ordered Ba₁.₅Ca₀.₅Ag₂SeTeF₂ (#107) by HSE06 -> E_mix (ref. Ba₂Ag₂SeTeF₂ and Ca₂Ag₂SeTeF₂, both P4mm) 13.54 meV/atom